With r2SCAN, we obtain for the (010) facet of GeC₅Si₂ (#8) (t_film = 6.0 Å) a calculated lowest direct bandgap of 0.740 eV. Calculations on a sheet of Zn₂NCl (#156) (number of layers: 4) with PBEsol+D3 (remark: doubtful) yield a work function of 3.14 eV. Calculations on a neutral Al vacancy (3-fold site) in Al2CS (R3m) (28-atom cell, from the pure elements) with LDA (remark: doubtful: it includes the strain energy of another functional's geometry) yield an E_f of 6.35 eV. With PET-OMAD-S (machine-learned potential), we obtain for the (010) facet of GaZr₂Sb (#38) (t_film = 5.8 Å) a surface energy per unit area of 1.72 J/m².